DFT results

crystal & space group & case & theory & remark & result \\
\hline
amorphous hydrogenated carbon (a-C:H) containing 36 at.% hydrogen (C96H54 model) & - & reaction C=C + HF → C(F)-CH of one molecule with one C=C bond, at one 1.32 Å bond picked as typical, with the attacked C bonded to 3 C, and the double bond's other C to 3 C at angles of 116° and 126° to the bond, with the molecule beside it, before it reacts & r2SCAN+rVV10 & the glass is a bond-switching model & Bader charge of the attacked C 0.04 e; Bader charge of the double bond's other C -0.14 e; Bader charge of the molecule's F -0.80 e; Bader charge of the transferred H 0.74 e \\
bilayer of α-In2Se3 (fourfold side up) on α-In2Se3 (fourfold side down) sliding from AbBcA BcAaB to AbBcA CaBbC stacking & - & sites lettered from the bottom, anions in capitals & optB86b-vdW & not checked against measurements & lattice constant (fixed at the lone layer's) 4.047 Å \\
gas-phase reaction RuOF4 + SiH3N(CH3)2 → RuO(N(CH3)2)F3 + SiH3F & - & - & ωB97M-V//ωB97X-D3(BJ) & - & Eckart tunneling factor at the highest transition state (100 °C) 1; Eckart tunneling factor at the highest transition state (200 °C) 1; Eckart tunneling factor at the highest transition state (300 °C) 1; Eckart tunneling factor at the highest transition state (400 °C) 1 \\
β-silicon nitride & - & tin atom occupying a silicon lattice site, charge -2, Sn relaxed off the site, like an interstitial beside a vacancy, no free-carrier scattering, 1e20 defects/cm³, averaged over directions & HSE06 (partly with r2SCAN force constants) + T-matrix and Boltzmann transport & the same calculation in r2SCAN missed its lab check on dopants that give free carriers; the defect's scattering is probably a little low; this method makes the pure crystal's conductivity far too high & lattice thermal conductivity at 300 K (free paths limited by boundaries to 20 nm) 15.9 W/(m K); lattice thermal conductivity at 300 K (free paths limited by boundaries to 100 nm) 27.4 W/(m K); lattice thermal conductivity at 300 K (free paths limited by boundaries to 1000 nm) 40.8 W/(m K) \\
bare C54-TiSi2(001) & - & full inhibitor layer of ethanol (bound by EtOH → C2H5O* + H*), 1.57 nm² cell, 5.1 molecules per nm² & optB88-vdW//r2SCAN+rVV10 & r2SCAN+rVV10 missed its lab check on layers' densities and losses; the slab has a lower form & mean reaction energy per molecule -1.89 eV; reaction energy of putting back the most weakly held molecule -1.16 eV \\
bare Ru(0001) & - & surface Ru atom (bonded to 9 Ru, and to Br of the adsorbate; level with the adsorbate-free surface's top heavy atom) beside intact adsorbed HBr, coverage 0.99 per nm² & r2SCAN on r2SCAN+rVV10 geometries & at best metastable, as a reacted form is lower & Bader charge of Ru (ground state) 0.00 e; Bader charge of Ru (with the core hole, counting its charge) -0.27 e \\
wurtzite AlN with Ca on 16.7% of the cation sites and Si on 16.7% of the cation sites & - & (0001) film at +2% biaxial strain, one quasi-random Al32Ca8Si8N48 cell & r2SCAN+rVV10 & not checked against measurements & static permittivity perpendicular to c (at fixed strain) 9.71; static permittivity along c (at fixed strain) 10.73 \\
a-SiO2 slab with 4.1 surface OH per nm² & - & full inhibitor layer of trimethoxy(phenyl)silane (bound by SiPh(OMe)3 + H* → SiC8H11O2* + CH4O), 1.45 nm² cell, 2.1 molecules per nm² & r2SCAN+rVV10 & one patch of a glass that a learned potential made; the slab has a lower form; this layer may not form & diameter of the widest opening once the most weakly held molecule is removed 5.1 Å; fraction of the surface covered by the molecules' van der Waals spheres 0.90; diameter of the widest opening 2.0 Å; mean height of the molecules' top atoms above the surface 5.2 Å \\
a-InGaZnO (In:Ga:Zn = 2:1:2) & - & O atom (bonded to 2 In and 2 Zn; 2.77 Å from the defect) at interstitial H (charge -1; as H on metal; nearest metals Zn at 1.8 Å, In at 1.9 Å, Zn at 2.4 Å, In at 3.3 Å and Zn at 3.4 Å) & r2SCAN & not checked against measurements; a learned potential made the glass; usually not the lowest form at this charge; without the cell's charged background, about 0.2 eV higher per unit of positive charge; with the core hole its sign may differ & initial-state O 1s binding-energy shift (relative to its element's mean in the defect-free film) -0.11 eV; initial-state O 1s binding-energy shift (relative to the same atom without the defect) -0.39 eV \\
monoclinic HfO2 & P21/c & Mg on Hf's site, net spin 1 μB at charge -1 and 0 μB at charge -2 & r2SCAN & one charge is never the lowest (negative U); this method missed its lab check & transition level above valence band (-1/-2) 0.38 eV; transition level below conduction band (-1/-2) 4.20 eV \\
polar orthorhombic (Pca21) HfO2 with Nd on 12.5% of the cation sites and compensating vacancies on 3.12% of the O sites & - & stress-free, one quasi-random Hf28Nd4O62 cell, uniform polarization reversal with oxygen crossing the cation planes, through Pbcm & r2SCAN+rVV10 & this method missed its lab check; the polar phase is strongly distorted; includes an atom's hop to another site; real films switch at far lower fields & intrinsic coercive field from the path's steepest slope (forward) 17.1 MV/cm; intrinsic coercive field from the path's steepest slope (backward) 17.9 MV/cm \\
InMe3 adsorbed on bare bixbyite Y2O3(111) & - & coverage 0.52 per nm², intact & r2SCAN+rVV10 & not checked against measurements & adsorption energy (negative if bound) -2.12 eV \\